Calculated properties

Compound & Space group & System & Functional & Remark & Result \\
\hline
Al3CuFe2 & P4/mmm & +1.5% uniaxial strain along [110], other dimensions held & LDA & - & electronic density of states near the Fermi level (within about 0.2 eV) 0.830 states/eV per atom; spin polarization near the Fermi level -18.81 %; largest on-site spin moment 0.142 μB \\
W5Mo4 & I4/mmm & -3% biaxial strain in the (100) plane & GGA-PBEsol & - & electronic density of states near the Fermi level (within about 0.2 eV) 0.546 states/eV per atom; strain energy 53.84 meV/atom; average in-plane stress (tensile positive) -18.82 GPa \\
Ga3ScSe2Te4 & R3m & on the lattice of ScSb3Se2Te4 & r2SCAN+rVV10 & - & electronic density of states near the Fermi level (within about 0.2 eV) 0.341 states/eV per atom \\
TiPtZn & P4mm & - & LDA & - & electronic density of states near the Fermi level (within about 0.2 eV) 0.830 states/eV per atom \\
Cd2Mg3Sr & P6/mmm & - & GGA-PBEsol & - & electronic density of states near the Fermi level (within about 0.2 eV) 0.532 states/eV per atom; Hill-averaged shear modulus GH 19.45 GPa; aggregate Young's modulus Y (VRH) 49.70 GPa; elastic stiffness c11 54.28 GPa; elastic stiffness c12 27.84 GPa; elastic stiffness c13 22.99 GPa \\
MoV2 & Fmmm & - & GGA-PBEsol & - & electronic density of states near the Fermi level (within about 0.2 eV) 1.109 states/eV per atom; mean Fermi velocity ⟨vF⟩ 4.474 10⁵ m/s; Hill-averaged shear modulus GH 73.81 GPa; aggregate Young's modulus Y (VRH) 199.6 GPa; direction-averaged Drude plasma frequency 7.501 eV; (ρλ)_avg over directions 4.944 10⁻¹⁶ Ω m² \\
AlMnW & I4mm & - & GGA-PBEsol & - & electronic density of states near the Fermi level (within about 0.2 eV) 0.422 states/eV per atom; mean Fermi velocity ⟨vF⟩ 3.384 10⁵ m/s; Hill-averaged shear modulus GH 122.9 GPa; aggregate Young's modulus Y (VRH) 311.1 GPa; elastic stiffness c11 395.8 GPa; elastic stiffness c12 123.2 GPa \\
Ge3N2 & R-3m & - & HISS & - & electronic density of states near the Fermi level (within about 0.2 eV) 0.174 states/eV per atom \\
Zn5SSe2Te2 & R3m & - & r²SCAN & - & electronic density of states near the Fermi level (within about 0.2 eV) 0.216 states/eV per atom \\
Ru2GaAl & P4/mmm & - & r²SCAN & - & electronic density of states near the Fermi level (within about 0.2 eV) 0.802 states/eV per atom; mean Fermi velocity ⟨vF⟩ 4.632 10⁵ m/s; direction-averaged Drude plasma frequency 7.420 eV; in-plane Drude plasma frequency 7.445 eV; Drude ħω_p (c-axis component) 7.370 eV; (ρλ)_avg over directions 6.039 10⁻¹⁶ Ω m² \\
L12 Cu3Ag & Pm-3m & - & GGA-PBEsol & - & electronic density of states near the Fermi level (within about 0.2 eV) 0.308 states/eV per atom; Hill-averaged shear modulus GH 51.23 GPa; aggregate Young's modulus Y (VRH) 138.1 GPa; elastic stiffness c11 188.4 GPa; elastic stiffness c12 133.6 GPa; elastic stiffness c44 77.77 GPa \\
InLu2OSc & P4/mmm & on the lattice of Y2ScInO & optB88-vdW & - & electronic density of states near the Fermi level (within about 0.2 eV) 0.802 states/eV per atom \\
rocksalt germanium carbide & Fm-3m & - & GGA-PBEsol & - & electronic density of states near the Fermi level (within about 0.2 eV) 0.424 states/eV per atom; mean Fermi velocity ⟨vF⟩ 6.995 10⁵ m/s; total energy with respect to the R3m structure 782.8 meV/atom \\
TiNi (nickel titanium) & Pnma & on the lattice of TiIr & GGA-PBEsol & doubtful: the average over energy may be far from the value at the Fermi level itself, and can even change the other way & electronic density of states near the Fermi level (within about 0.2 eV) 1.008 states/eV per atom \\
AlNi2 & I4/mcm & at 8 GPa & r2SCAN+SOC & - & electronic density of states near the Fermi level (within about 0.2 eV) 0.557 states/eV per atom \\
Pd2Tl3 & P-3m1 & -1.6% biaxial strain in the (10-10) plane & HSE & - & electronic density of states near the Fermi level (within about 0.2 eV) 0.236 states/eV per atom; strain energy 3.369 meV/atom; average in-plane stress (tensile positive) -1.585 GPa \\